{"compound": "Sr2HfZrO6", "space_group": "P21/c", "method": "PBE", "mass density [g cm⁻³]": 6.40, "atomization energy per atom [eV atom⁻¹]": 6.77}